Simulation summary

Compound & Symmetry & Functional & Remark & Formation energy per atom [eV per atom] \\
\hline
Ti3S2Se4 & P-3m1, no. 164 & LAK & doubtful: it includes the strain energy of another functional's geometry & -1.29 \\
calcium lanthanum tin oxide (CaLa2SnO) & P4/mmm, no. 123 & HSE06 & doubtful: it includes the strain energy of another functional's geometry & -1.56 \\
NbVRe2 intermetallic & Fm-3m, no. 225 & PBEsol & - & -0.26 \\
Ca2ZnCd3Ga2Al2 & C2, no. 5 & PBEsol & - & -0.28 \\
ordered Sn0.4Ge0.3Si0.3 & R3m, no. 160 & r²SCAN & - & 0.14 \\
Cs2NaGaCl6 & Fm-3m & rVV10 & - & -1.84 \\
MgPd3Ni2 intermetallic & P-3m1, no. 164 & r²SCAN & - & -0.20 \\
Au2NiGa intermetallic & P4/mmm, no. 123 & r²SCAN & - & -0.07 \\
zirconium titanium gallium phosphide (Zr3Ti3Ga2P) & P-62m, no. 189 & PBEsol & - & -0.81 \\
BaAgAsSe3 & P21/m, no. 11 & PBEsol & - & -0.75 \\
Ta4Nb3V intermetallic & P4/mmm, no. 123 & PBEsol & - & 0.02 \\
LaHf2Ga2 intermetallic & I4/mmm, no. 139 & HSE06 & doubtful: it includes the strain energy of another functional's geometry & -0.41 \\
francium potassium silver telluride (FrKAg2Te2) & P-3m1, no. 164 & r²SCAN & - & -0.76 \\
Ba4AsBrCl4 & Cm & PBEsol & - & -2.22 \\
Cu3PTe4 & P-43m, no. 215 & PET-MAD-S 1.6 (machine-learned potential) & - & -0.03 \\
iron cobalt palladium nitride (FeCo2PdN) & P4/mmm, no. 123 & SevenNet-0 (machine-learned potential) & - & -0.06 \\
cobalt palladium nickel arsenide (Co2PdNi3As3) & Amm2, no. 38 & SCAN & doubtful: it includes the strain energy of another functional's geometry & -0.23 \\
TaCuAl intermetallic & I4mm, no. 107 & RPA@r²SCAN & - & -0.18 \\
TaTiGe2Si2 & C2/m & r²SCAN+SOC & - & -0.24 \\
SrCaLa2Rh intermetallic & P4/mmm, no. 123 & optB86b-vdW & doubtful: it includes the strain energy of another functional's geometry & -0.25 \\
calcium magnesium cadmium oxide (CaMgCd2O4) & Cmmm, no. 65 & LDA & doubtful: it includes the strain energy of another functional's geometry & -2.17 \\
Zr2AgGa intermetallic & P4/mmm, no. 123 & r²SCAN+SOC & - & -0.33 \\
LaY3Te4F4 & P2/m, no. 10 & PBEsol & - & -2.52 \\
AgCaCoH6 & F-43m & RPA@r²SCAN & - & -0.19 \\
BeCd3Se2Te2 & C2, no. 5 & r²SCAN & - & -0.64 \\
strontium titanium tin oxide (Sr2TiSnO6) & C2/m, no. 12 & SOGGA & - & -2.76 \\
Nb3WSn2 intermetallic & Amm2, no. 38 & r²SCAN & - & -0.03 \\
LaPdGa6 & P4/mmm & r²SCAN & - & -0.58 \\
CaMg5N2Bi2 & I4/mmm & r²SCAN & - & -0.74 \\
Cu2Bi2O2SSe & P4mm & MACE-MPA-0+D3(BJ) (machine-learned potential) & - & -0.83 \\
cesium silver osmium oxide (CsAgOsO4) & I-4, no. 82 & SCAN+rVV10 & doubtful: it includes the strain energy of another functional's geometry & -0.97 \\
HfZr2GeO8 & C2/m & TPSS & doubtful: it includes the strain energy of another functional's geometry & -2.98 \\